Simulation summary

Formula & Symmetry & Method & Computed band gap [eV] & observed \\
\hline
platinum disulphide (PtS2) & P6_3mc & HSE06 & 1.56 & PtS2 (P-3m1): band gap = 0.95 eV \\
NaCuZn3Te4 & P63mc & HSE06+D3 & 2.06 & - \\
CsIBrF & P4mm & r²SCAN+rVV10 & 1.73 & - \\
CCl4Lu2N2 & C2/m & HSE06 & 4.25 & - \\